We ran r2SCAN+DMFT at 600 K with a fixed double counting on orthorhombic Al3 Co4 Mn1 (Pmmm) and found that its magnetic-ion contribution to the states at the poorer edge of the DMFT gap (0 if there is no gap or a wide band sets it) is 0.00 %.

When rhombohedral O6 Sc3 V1 (R-3) is calculated with hybrid DFT (HSE06), the maximum local moment m_max is 1.55 μB, the magnetization is 0.20 T and the min(E_non-FM) − E_FM is 3 meV per magnetic atom.

When tetragonal AlAsO4 (aluminum arsenate) (I-4) is calculated with derived from diffusion Monte Carlo on cohesion (with LDA's fixed nodes) and from the RPA on formation and cohesion (on r2SCAN's orbitals), the cohesive-energy deficit in the random-phase approximation (RPA) is 0.27 eV per atom.

We ran G0W0 with spin-orbit coupling on Sc2WO6 (P42/mnm) and found that its calculated E_gap is 4.1 eV.